Simulation summary

PBEsol predicts that rhombohedral PdCo3GeSi3 (space group R3) (at 20 GPa) has a density of states N(E) averaged over approximately EF ± 0.2 eV of 0.411 states/eV per atom.

PBEsol gives monoclinic Hf2PdNiSi4 (space group Pm) a density of states N(E) averaged over approximately EF ± 0.2 eV of 0.514 states/eV per atom.

LDA predicts that rhombohedral In2Ga2PSb3 (space group R-3m) (remark: doubtful) has a density of states N(E) averaged over approximately EF ± 0.2 eV of 0.503 states/eV per atom.

revTPSS predicts that trigonal Pt3Pd2Cu (space group P-3m1) has a density of states N(E) averaged over approximately EF ± 0.2 eV of 1.479 states/eV per atom.